First-principles data

Task: estimate the r²SCAN+rVV10 result for one Ne atom in fluorinated silicate glass (SiOF) containing 7 at.% F (Si36F8O68 cell) (guest stationary in the most stable position of one cell, its centre 2.92 Å from the nearest atom of the empty glass, nearest guest–host pair Ne–O at 2.94 Å) (remark: the glass is a bond-switching model).
Answer: Bader charge of Ne -0.02 e, largest displacement of an atom of the glass 0.02 Å and strain energy of the glass 0.00 eV

Q: What does LAK + Boltzmann transport with a constant mean free path give for CuAl2-type In2Ag (cell and coordinates from the r²SCAN meta-GGA) (remark: the same calculation in r2SCAN missed its lab check; the mean Hall coefficient's sign depends on the scattering that is assumed)?
A: The ordinary weak-field Hall coefficient at 295 K (negative if electron-like) (field along a) is 0.935 ×10⁻¹⁰ m³/C, the ordinary weak-field Hall coefficient at 295 K (negative if electron-like) (field along c) is -0.261 ×10⁻¹⁰ m³/C and the ordinary weak-field Hall coefficient at 295 K (negative if electron-like) (averaged over directions) is 0.536 ×10⁻¹⁰ m³/C.

Q: What does PBE0-D3(BJ)//ωB97X-D3(BJ) give for the bimolecular gas-phase insertion step SiCl2 + Al(CH3)2Cl → Al(SiCl2CH3)(CH3)Cl?
A: The reaction enthalpy at 298 K is -165.9 kJ/mol.

Q: What does r2SCAN give for a Ga atom (neighbours O at 1.83, 1.85 and 1.89 Å; nearest metal Ga at 3.10 Å; 2.04 Å from the defect) with the most spin in its sphere at an O vacancy (charge +1; the missing O was bonded to 1 In and 3 Ga; nearest metals Ga at 2.0 Å, Ga at 2.3 Å, Ga at 2.4 Å, In at 2.5 Å and Ga at 3.7 Å) in am-InGaZnO4 (remark: not checked against measurements; a learned potential made the glass; it may ionize in a larger cell; this method's Ga and In couplings were 30 to 70% too small in two measured radicals; the isotropic part lacks core polarization; this form is never the stable one in HSE06)?
A: The isotropic ⁶⁹Ga hyperfine coupling is 2337 MHz, the principal ⁶⁹Ga hyperfine value (smallest in size) is 2273 MHz, the principal ⁶⁹Ga hyperfine value (middle in size) is 2274 MHz and the principal ⁶⁹Ga hyperfine value (largest in size) is 2465 MHz.

Task: estimate the optB88-vdW on rev-vdW-DF2 geometries result for an ordered monolayer of the alkyne C6H10 (R-C≡CH → RCC* + ½ H2, R = butyl) on pristine Cu(100) (4.51 molecules/nm², 2 per cell) (remark: not checked against measurements).
Answer: reaction energy per molecule (from the uncoated surface and the gas, negative if favourable) -1.34 eV

Q: What does PBEsol on rescaled r²SCAN geometries give for a free-standing 1.05 nm thick (110) film of RuAl (Pm-3m) (5 atomic layers, with 7.9 F atoms/nm² adsorbed in an ordered layer on the top face, 300 K, current along [1-10]) (remark: not checked against measurements; functionals differ widely on its moments)?
A: The ballistic conductance per width is 10.5 G₀/nm, the ballistic conductance per cross-sectional area is 0.770 ×10¹⁵ S/m², the ratio to the bulk's ballistic conductance per area is 0.562, the ratio to the bulk's conductivity (at the same constant relaxation time) is 0.342 and the ratio to the clean film's ballistic conductance (along the same crystal direction) is 0.835.

Q: What does transition-state theory on CCSD(T)//PBE0-D3(BJ) give for the gas-phase reaction B(NEtMe)3 → B(NHMe)(NEtMe)2 + C2H4 (remark: not checked against measurements)?
A: The log10 of the high-pressure rate constant in s⁻¹ (200 °C) is -18.6, the log10 of the high-pressure rate constant in s⁻¹ (300 °C) is -13.0 and the log10 of the high-pressure rate constant in s⁻¹ (400 °C) is -9.0.

Task: estimate the r2SCAN result for strontium-doped tetragonal HfO2 (space group P42/nmc) with Sr on 9.38% of its cation sites and compensating vacancies on 4.69% of its O sites (zero stress, one Hf29Sr3O61 special quasirandom structure (SQS)) (remark: the same calculation in r2SCAN+rVV10 missed its lab check; the tetragonal cell is distorted, and is tetragonal only on average).
Answer: mean static permittivity (at fixed strain) 29.0, lowest principal static permittivity (at fixed strain) 23.0, middle principal static permittivity (at fixed strain) 27.5 and highest principal static permittivity (at fixed strain) 36.5

Task: estimate the harmonic transition-state theory on RPBE//rev-vdW-DF2 result for the reaction BHN(CH3)2* → N(CH3)2* + BH* on Mo(321).
Answer: log10 of the forward rate constant in s⁻¹ (200 °C) 6.3, log10 of the forward rate constant in s⁻¹ (300 °C) 7.6, log10 of the forward rate constant in s⁻¹ (400 °C) 8.5 and log10 of the backward rate constant in s⁻¹ (300 °C, per site at unit coverages) 2.9

Q: What does PBE0-D3(BJ) give for the gas-phase reaction WCp2H2 + H2O → WCpH2(OH) + CpH?
A: The magnitude of the transition state's imaginary frequency is 1289 cm-1, the O-H distance in the transition state (breaking bond) is 1.253 Å, the W-C distance in the transition state (breaking bond) is 3.001 Å, the C-H distance in the transition state (forming bond) is 1.362 Å and the W-O distance in the transition state (forming bond) is 2.100 Å.

Task: estimate the RPBE at r²SCAN's lattice result for the germanium–nitrogen complex (Ge_{Y}–N_{O}) in cubic yttrium oxide (Ia-3) (C1-symmetric defect with net charge +4).
Answer: mean distance from N to 2 O neighbours (for the defect's N) 1.475 Å

Task: estimate the ωB97M(2)//PBE0-D3(BJ) result for the gas-phase reaction NbCl5(SMe2) → NbCl5 + Me2S (remark: not checked against measurements).
Answer: bond dissociation enthalpy at 298 K 88.8 kJ/mol

Task: estimate the scalar-relativistic r²SCAN result for an isolated pair of neutral Na and Cs atoms (lowest electronic state found, classical scattering by the repulsive part of the potential, by centre-of-mass energy) (remark: not checked against measurements).
Answer: momentum-transfer cross section (at 100 eV) 3.97 Å², momentum-transfer cross section (at 300 eV) 2.27 Å² and momentum-transfer cross section (at 1000 eV) 1.13 Å²

Task: estimate the PBEsol ΔSCF on r²SCAN+rVV10 geometries result for an N atom (in a molecule with no bond to the surface; bonded to 2 C and Hf; accepting an H bond from O; one of 4 alike) of intact adsorbed Hf(NEt2)4 on hydroxylated α-cristobalite SiO2(101) (single silanols, 4.9 OH/nm²) (adsorbed at a surface density of 0.61 × 10¹⁴ per cm²) (remark: not checked against measurements; at best metastable, as a reacted form is lower).
Answer: core-level N 1s binding-energy shift (relative to N bonded to 2 C and Hf in gaseous Hf(NEt2)4) 0.29 eV

Task: estimate the r²SCAN + Boltzmann transport with a constant mean free path result for AlLu2Si2 (Immm) (crystal structure from r²SCAN, cell edges a, b, c in order of increasing length) (remark: this method missed its lab check; so anisotropic that a polycrystal's value can lie far from the mean).
Answer: apparent carrier density from the size of the mean Hall coefficient at 295 K 1.46 ×10²² cm⁻³ and Hall mobility at 295 K per nm of mean free path 2.87 cm²/(V s)

Task: estimate the PBEsol result for orthorhombic HfO2 (Pbcn, nonpolar) doped with 12.5 cation% Y and 6.25 anion% F (zero stress, one Hf28Y4O60F4 special quasirandom structure (SQS)) (remark: not checked against measurements).
Answer: energy relative to the polar Pca21 phase 66.1 meV per formula unit

Task: estimate the r²SCAN+rVV10 result for hydroxylated monoclinic HfO2(-111), with 2.3 terminal OH and 2.3 bridging OH per nm², after replacing 4.6 OH per nm² by Br (1.31 nm² cell).
Answer: highest occupied level of the slab's upper half (relative to vacuum) -7.14 eV and lowest unoccupied level of the slab's upper half (relative to vacuum) -3.24 eV

Q: What does B2GP-PLYP-D3(BJ)//ωB97X-D3(BJ) give for dissociative electron ionisation of an isolated GaOF molecule into GaO⁺, atomic fluorine and 2 outgoing electrons (remark: not checked against measurements)?
A: The thermochemical threshold energy at 0 K is 14.71 eV.

Task: estimate the r2SCAN result for BAs (boron arsenide) (F-43m) (stretched along [111], otherwise unconstrained) (remark: on a k-mesh that may miss the band edges).
Answer: theoretical band gap (at 0% tensile strain) 1.37 eV, theoretical band gap (at 1% tensile strain) 1.34 eV, theoretical band gap (at 2.5% tensile strain) 1.30 eV, theoretical band gap (at 5% tensile strain) 1.21 eV, theoretical band gap (at 7.5% tensile strain) 1.12 eV and theoretical band gap (at 10% tensile strain) 1.05 eV

Task: estimate the r²SCAN+rVV10 result for the reaction SiH3Cl(g) → SiH2Cl* + H* (dissociative adsorption) at two neighbouring atoms of a step's edge (bare Si and bare Si) on otherwise H-passivated Si(001)-2×1 surface with non-rebonded SB steps (4.73 nm² surface cell) (remark: its electronic state is in doubt).
Answer: Si-Si distance at the transition state (a bond that the reaction forms) 3.49 Å, H-Si distance at the transition state (a bond that the reaction forms) 2.09 Å, Si-H distance at the transition state (a bond that the reaction breaks) 1.53 Å and lower bound on the transition state's imaginary frequency 187 cm-1

Q: What does optB88-vdW//rev-vdW-DF2 give for the reaction Ru(acac)* + O* → Ru(CH3C(O)CHC(CH2)O)* + OH* on Ru(0001) (acac: acetylacetonate) (remark: this method puts whole depositions too far uphill)?
A: The reaction energy (each species adsorbed separately) is 0.13 eV.

Q: What does B2GP-PLYP-D3(BJ)//ωB97X-D3(BJ) give for the ionizing collision of an electron with a free YFCl2 molecule producing YFCl + Cl⁺ + 2e (remark: not checked against measurements)?
A: The thermochemical threshold energy at 0 K is 18.12 eV.

Task: estimate the PBE0-D3(BJ)//ωB97X-D3(BJ) result for the gas-phase dissociative ionization e⁻ + Sb(vinyl)Cl2 → SbCl2⁺ + C2H3 + 2 e⁻ (remark: not checked against measurements).
Answer: thermochemical threshold energy at 0 K 11.08 eV

Task: estimate the r²SCAN+rVV10 result for an unsupported (010) nanosheet comprising 6 cationic layers of orthorhombic Pca21-ZrO2 (polar c axis, -3% in-plane biaxial strain, unpassivated) (remark: not checked against measurements; the k-mesh can miss a band edge).
Answer: electron affinity (from the bulk band edge, face with the higher vacuum level) 3.45 eV and electron affinity (from the bulk band edge, face with the lower vacuum level) 3.42 eV